Simulation summary

r2SCAN meta-GGA predicts that rhombohedral NaInO$_{2}$ (R$\bar{3}$m) has a volume of 12.4 Å³/atom.